Calculated properties

LiDySe₂ (lithium dysprosium selenide) (R3̄m); optPBE-vdW; density of electronic states g(E) within roughly 0.4 eV on either side of the Fermi level 1.110 states/eV per atom; electron spin polarization in an energy window around E_F -85.84 %; maximum spin magnetic moment on a single atom 4.708 Bohr magnetons
Ta₃B₄ (tantalum boride) (Immm), vanadium-on-Ta substitution (12-fold site), 1 in 15; DFT (PBEsol); density of electronic states g(E) within roughly 0.4 eV on either side of the Fermi level 0.290 states/eV per atom
Mg₃Au₁₂In intermetallic (P4/mmm); vdW-DF2; density of electronic states g(E) within roughly 0.4 eV on either side of the Fermi level 0.310 states/eV per atom
CoPd intermetallic (P3m1); DFT-LDA; density of electronic states g(E) within roughly 0.4 eV on either side of the Fermi level 1.109 states/eV per atom; electron spin polarization in an energy window around E_F -50.76 %; maximum spin magnetic moment on a single atom 1.890 Bohr magnetons; vs experimental value: CoPd (phase not stated): ordered moment = 1.97 μB (for Co, neutron diffraction)